Simulation summary

Mg3 Pt1 (#185), structure optimized with r2SCAN by PBEsol + Boltzmann transport with a constant mean free path (remark: the same calculation in r2SCAN missed its lab check; may not be converged) → ordinary Hall coefficient for B ∥ a and ωcτ ≪ 1 at 295 K (RH < 0 for electrons) 0.661 ×10⁻¹⁰ m³/C, RH (ordinary, B → 0, B ∥ c, T = 295 K, negative if electron-like) 0.115 ×10⁻¹⁰ m³/C, direction-averaged ordinary low-field Hall coefficient RH at 295 K (negative for electrons) 0.479 ×10⁻¹⁰ m³/C
polar orthorhombic Hf₀.₅Zr₀.₅O₂(001) thin film (space group Pca2_1) with silicon-terminated CoSi₂(001) top and bottom electrodes shorted together, 8 cation planes thick, ordered alloy, fluorite-type CoSi2 strained to fit the film, abrupt single-domain model, polarization counted from cubic fluorite, with 1/2 O removed for each outermost cation at its top interface, polarized toward the top interface by LDA on r2SCAN+rVV10 geometries (remark: the same calculation in HSE06 missed its lab check; the electrode is strained by up to 5.1%) → electron barrier height for polarization directed away from the interface 1.18 eV, electron barrier Φe at the interface with positive bound polarization charge 1.06 eV, depth of the valence-band maximum below the electrode Fermi level (P away from the interface) 2.79 eV, hole SBH at the interface on the head side of the polarization vector 2.91 eV
Al1 Sc1 (#221), anti-site disordering, S = 0.75, where S = 1 is full order and S = 0 a random alloy, magnetic moments started ferromagnetic by GGA-PBEsol (remark: relaxed without spin) → shortest Al–Al distance 2.63 Å, shortest Al–Sc distance 2.73 Å, shortest Sc–Sc distance 2.86 Å
amorphous GaZnO_x (Ga/Zn = 5/1), O atom (of a hydroxyl; neighbours Ga at 1.90 Å (which has 4 O), Ga at 2.01 Å (5 O); H at 1.001 Å; 1.0 Å from the defect) at interstitial H (charge -1; as a hydroxyl; nearest metals Ga at 2.3 Å, Ga at 2.4 Å, Ga at 2.6 Å, Zn at 2.7 Å and Ga at 3.1 Å) by r2SCAN ΔSCF (remark: a learned potential made the glass; metals trap two of the electrons; without the cell's charged background, about 0.2 eV higher per unit of positive charge) → core-electron binding energy shift ΔCEBE of O 1s from the O mean in the defect-free film 0.67 eV
gas-phase silylation Ni(Me-amd)2 + Si2H6 → Ni(Me-amd)(SiH3) + SiH3N(C(CH3)(NCH3))(CH3), Me-amd: N,N'-dimethylacetamidinate by transition-state theory with Eckart tunneling on ωB97M-V//ωB97X-D3(BJ) (remark: not checked against measurements; needs a change of spin, so may be far slower; another path, which needs no crossing of spins, may set the rate; a far lower saddle may exist; another path may be far faster) → log10 of the per-collision reaction efficiency for the triplet channel at 100 °C in the high-pressure limit -13.0, log10 of the per-collision reaction efficiency for the triplet channel at 200 °C in the high-pressure limit -11.3, log10 of the per-collision reaction efficiency for the triplet channel at 300 °C in the high-pressure limit -10.2, log10 of the per-collision reaction efficiency for the triplet channel at 400 °C in the high-pressure limit -9.4
pristine MgO(100) surface, reaction Mg(SCH3)* + CH3SH(g) → Mg(SCH3)2* + H* (on O) at a top Mg atom (originally bonded to 5 O), 1.41 nm² supercell by r2SCAN+rVV10 (remark: not checked against measurements; a state may be metastable) → ligand uptake energy (negative = exothermic) -0.21 eV
alpha-Al₂O₃ (#167), vacancy–carbon defect pair (v_O–C_O), overall spin moment 0 μB when the defect charge is 0, 1 μB when it is -1 by r2SCAN + one-dimensional multiphonon theory with HSE06 coupling (remark: a lower electronic state was found; such values missed their lab check badly, and real capture can be far faster) → direct MPE electron capture cross section at 300 K (initial charge 0) 4.7e-18 cm²
8-formula-unit perovskite BaZrO₃ cell containing 2 Na in place of Ba and 1 vacant O site, lowest-energy supercell configuration found, free of stress, orthorhombic Pmm2, pseudocubic cell edges a ≤ b ≤ c, single domain at 0 K, clamped cell by GGA-PBEsol (remark: not checked against measurements; the cell is polar, so this may be a frozen ferroelectric's response) → large-signal εr (E ∥ b, ±1 MV/cm) 63.5, b-axis polarization induced by an electric field of 1 MV/cm 5.53 μC cm⁻², Wst (1 MV/cm, E ∥ b) 3.04 J/cm³
gaseous YCl3(AsH3), name: (arsine)trichloroyttrium by binary-encounter-Bethe (BEB) theory on G0W0 levels//ωB97X-D3(BJ) (remark: not checked against measurements) → total electron impact ionisation cross-section at 100 eV 18.8 Å², total electron impact ionisation cross-section at 200 eV 14.3 Å², total electron impact ionisation cross-section at 500 eV 8.09 Å², total electron impact ionisation cross-section at 1000 eV 4.83 Å²
V_Si + H near the SiO₂/4H-SiC interface (polar faces), at a depth of 0.7 Å in 4H-SiC, measured from interface 1 between its Si face (0001) and SiO₂ by HSE (remark: one site in one model; this method missed its lab check) → isotropic C1̄3 hyperfine parameter of the atom with the largest spin population, charge -2 125.5 MHz
amorphous SiO₂ surface bearing 1.4 free OH groups per square nanometer, etch step (*O)2Si(OH)2 + H2O(g) → (*O)Si(OH)3 + *OH (H2O breaking the Si-O back bond; once the site has reacted with 1 H2O), Si center with Si-O distances of 1.61, 1.63, 1.63 and 1.64 Å before reaction, 1.61 Å bond cleaved, 1.45 nm² simulation cell by HSE06-D3(BJ)//r2SCAN+rVV10 (remark: one patch of a glass that a learned potential made; one site of one small amorphous model; the surface is metastable, as it has a lower form) → theoretical gap between the highest occupied and lowest unoccupied levels of the thin slab before reaction, including surface states 7.10 eV, slab HOMO energy vs. vacuum before the reaction step -8.76 eV, vacuum-referenced lowest unoccupied eigenvalue of the slab prior to the step -1.66 eV, theoretical E_gap (thin slab, incl. surface states, products adsorbed) 6.89 eV
uncoated rutile-phase TiO₂(110), ordered monolayer of the thiol C6HF5S (R-SH → RS* + H*, R = pentafluorophenyl, H* on a surface anion) by optB88-vdW on rev-vdW-DF2 geometries (remark: this kind of calculation missed its lab check; sensitive to the slab's thickness; at one density or more, not every molecule is bonded to the surface; at one density or more, protons moved, so the layer isn't quite the equation's product) → most favourable monolayer density in terms of energy per molecule (of 2.09, 2.61 and 3.49) 2.09 molecules/nm²